First-principles data

With DFT-PBE, we obtain for MnVO4 (#11) a volume of 12.3 Å³/atom.